Simulation summary

When Ca2In3Y (space group P4/mmm, #123) is calculated with r2SCAN, the Drude plasma frequency is 4.58 eV, the √⟨v_F²⟩ is 7.60 ×10⁵ m/s, the ρ0λ product is 19.1 ×10⁻¹⁶ Ω m², the ωp,min is 3.91 eV, the maximum plasma energy ħω_p is 4.88 eV and the resistivity scaling figure of merit ρλ for the best axis is 16.8 ×10⁻¹⁶ Ω m². We ran r2SCAN on Hf6MnSn2 (space group P-62m, #189) and found that its Drude plasma frequency is 3.05 eV, its √⟨v_F²⟩ is 3.47 ×10⁵ m/s, its ρ0λ product is 19.0 ×10⁻¹⁶ Ω m², its ωp,min is 1.85 eV, its maximum plasma energy ħω_p is 4.59 eV and its resistivity scaling figure of merit ρλ for the best axis is 8.57 ×10⁻¹⁶ Ω m². We ran r2SCAN on Au2PbSr2 (space group Cmmm, #65) and found that its Drude plasma frequency is 4.76 eV, its √⟨v_F²⟩ is 7.33 ×10⁵ m/s, its ρ0λ product is 17.0 ×10⁻¹⁶ Ω m², its ωp,min is 3.90 eV, its maximum plasma energy ħω_p is 5.26 eV and its resistivity scaling figure of merit ρλ for the best axis is 12.7 ×10⁻¹⁶ Ω m². We ran r2SCAN on Ga2Mg3 (space group R-3c, #167) and found that its Drude plasma frequency is 6.71 eV, its √⟨v_F²⟩ is 10.2 ×10⁵ m/s, its ρ0λ product is 11.8 ×10⁻¹⁶ Ω m², its ωp,min is 5.29 eV, its maximum plasma energy ħω_p is 8.89 eV and its resistivity scaling figure of merit ρλ for the best axis is 7.57 ×10⁻¹⁶ Ω m². When Ba8GeN2 (space group C2/m) is calculated with r²SCAN+rVV10, the Drude plasma frequency is 1.22 eV, the √⟨v_F²⟩ is 2.66 ×10⁵ m/s, the ρ0λ product is 95.0 ×10⁻¹⁶ Ω m², the ωp,min is 1.02 eV, the maximum plasma energy ħω_p is 1.51 eV and the resistivity scaling figure of merit ρλ for the best axis is 64.9 ×10⁻¹⁶ Ω m². When BaPtSb (space group I4_1md, #109) is calculated with r²SCAN+rVV10, the Drude plasma frequency is 3.12 eV, the √⟨v_F²⟩ is 4.69 ×10⁵ m/s, the ρ0λ product is 24.7 ×10⁻¹⁶ Ω m², the ωp,min is 2.67 eV, the maximum plasma energy ħω_p is 3.33 eV and the resistivity scaling figure of merit ρλ for the best axis is 21.3 ×10⁻¹⁶ Ω m². We ran r2SCAN on NO3Zr8 (space group C2/m, #12) and found that its Drude plasma frequency is 2.87 eV, its √⟨v_F²⟩ is 4.29 ×10⁵ m/s, its ρ0λ product is 26.8 ×10⁻¹⁶ Ω m², its ωp,min is 2.49 eV, its maximum plasma energy ħω_p is 3.48 eV and its resistivity scaling figure of merit ρλ for the best axis is 19.7 ×10⁻¹⁶ Ω m². When LuAlB4 (space group Cmmm) is calculated with r2SCAN, the Drude plasma frequency is 4.30 eV, the √⟨v_F²⟩ is 8.02 ×10⁵ m/s, the ρ0λ product is 22.6 ×10⁻¹⁶ Ω m², the ωp,min is 3.09 eV, the maximum plasma energy ħω_p is 5.82 eV and the resistivity scaling figure of merit ρλ for the best axis is 13.0 ×10⁻¹⁶ Ω m². We ran r2SCAN on Ag4LaSn4Y2 (space group Immm, #71) and found that its Drude plasma frequency is 2.82 eV, its √⟨v_F²⟩ is 5.86 ×10⁵ m/s, its ρ0λ product is 38.7 ×10⁻¹⁶ Ω m², its ωp,min is 2.17 eV, its maximum plasma energy ħω_p is 3.38 eV and its resistivity scaling figure of merit ρλ for the best axis is 30.0 ×10⁻¹⁶ Ω m². We ran r2SCAN on Pd5Pt2Ti5 (space group C2/m, #12) and found that its Drude plasma frequency is 2.67 eV, its √⟨v_F²⟩ is 2.35 ×10⁵ m/s, its ρ0λ product is 17.5 ×10⁻¹⁶ Ω m², its ωp,min is 2.08 eV, its maximum plasma energy ħω_p is 3.27 eV and its resistivity scaling figure of merit ρλ for the best axis is 11.3 ×10⁻¹⁶ Ω m². We ran r2SCAN on Ga5Pd (space group I4/mcm, #140) and found that its Drude plasma frequency is 5.08 eV, its √⟨v_F²⟩ is 9.24 ×10⁵ m/s, its ρ0λ product is 19.0 ×10⁻¹⁶ Ω m², its ωp,min is 3.84 eV, its maximum plasma energy ħω_p is 6.92 eV and its resistivity scaling figure of merit ρλ for the best axis is 11.2 ×10⁻¹⁶ Ω m². We ran r2SCAN on V3CrB4 (space group Pmm2) and found that its Drude plasma frequency is 4.10 eV, its √⟨v_F²⟩ is 3.83 ×10⁵ m/s, its ρ0λ product is 12.1 ×10⁻¹⁶ Ω m², its ωp,min is 3.44 eV, its maximum plasma energy ħω_p is 5.01 eV and its resistivity scaling figure of merit ρλ for the best axis is 8.65 ×10⁻¹⁶ Ω m². We ran r2SCAN on Mg2Rh5GeSi2 (space group P4/mbm) and found that its Drude plasma frequency is 3.34 eV, its √⟨v_F²⟩ is 4.98 ×10⁵ m/s, its ρ0λ product is 23.3 ×10⁻¹⁶ Ω m², its ωp,min is 2.18 eV, its maximum plasma energy ħω_p is 4.90 eV and its resistivity scaling figure of merit ρλ for the best axis is 11.4 ×10⁻¹⁶ Ω m². When Cu2Ge2Y (space group I4/mmm, #139) is calculated with r2SCAN, the Drude plasma frequency is 4.73 eV, the √⟨v_F²⟩ is 8.01 ×10⁵ m/s, the ρ0λ product is 18.4 ×10⁻¹⁶ Ω m², the ωp,min is 4.39 eV, the maximum plasma energy ħω_p is 4.89 eV and the resistivity scaling figure of merit ρλ for the best axis is 18.0 ×10⁻¹⁶ Ω m². When Ca3Pt3Zn (space group Cmcm) is calculated with r2SCAN, the Drude plasma frequency is 3.71 eV, the √⟨v_F²⟩ is 5.81 ×10⁵ m/s, the ρ0λ product is 21.7 ×10⁻¹⁶ Ω m², the ωp,min is 3.34 eV, the maximum plasma energy ħω_p is 4.08 eV and the resistivity scaling figure of merit ρλ for the best axis is 19.0 ×10⁻¹⁶ Ω m². When RuTi2 (space group I4/mmm, #139) is calculated with r2SCAN, the Drude plasma frequency is 4.49 eV, the √⟨v_F²⟩ is 3.54 ×10⁵ m/s, the ρ0λ product is 9.31 ×10⁻¹⁶ Ω m², the ωp,min is 2.95 eV, the maximum plasma energy ħω_p is 5.09 eV and the resistivity scaling figure of merit ρλ for the best axis is 7.31 ×10⁻¹⁶ Ω m².